DFT results

Ga6InAs5Sb2 [Imm2, orthorhombic] by HSE06 → calculated smallest direct gap 0.529 eV
MnCu4Se4 [I-42m, tetragonal], at 4 GPa by HSE06 → density of states within about 0.2 eV of the Fermi level 0.329 states/eV per atom, spin polarisation near the Fermi level 58.06 %, largest spin moment on one atom 4.117 μB
Al2RuTi [F-43m, cubic], +1.2% biaxial strain in the (001) plane by PET-MAD-S 1.6 (machine-learned potential) → energy relative to the unstrained cell 1.598 meV/atom, mean in-plane stress, positive in tension 1.564 GPa
NbMn4Cd [F-43m] by GGA-PBEsol (remark: without LO-TO splitting) → highest zone-center phonon 321 cm-1